## K2NbRuO6 (Fm-3m)
HSE06 results
remark: doubtful: the cells may be in different spin or electronic states, so their differences needn't come from the stated change
density of states within about 0.4 eV of the Fermi level: 0.448 states/eV per atom

## monoclinic Al2S2Te (C2/m, no. 12)
r²SCAN+D3(BJ) results
mean electron effective mass: 0.61 m_e

## tetragonal PtNiAl2 (I-4m2, no. 119), Zn-for-Pt substitution, 1 in 9
r²SCAN results
density of states within about 0.4 eV of the Fermi level: 0.220 states/eV per atom

## tetragonal Nb2WSi2 (P4/mbm, no. 127)
r²SCAN results
formation energy: -0.53 eV/atom

## La2IrRh3Ga4 (P-4m2), neutral Rh vacancy (site 3 of 3), 30-atom cell, from the pure elements
PBEsol results
formation energy: 1.80 eV

## KIBr2 (R-3m), (11-20) surface, 7.9 Å film
SCAN results
ionization energy: 5.94 eV

## tetragonal V2Cu5Ni (P-4m2, no. 115)
PBEsol results
density of states within about 0.4 eV of the Fermi level: 0.776 states/eV per atom

## orthorhombic Rb2PdSSe (1 0 0) (Cmc21, no. 36), 3.7 Å film
HSE06 results
mean distance to the nearest neighbour: 2.732 Å
distance between the film's outermost nuclei: 2.607 Å
shortest distance between two atoms: 2.339 Å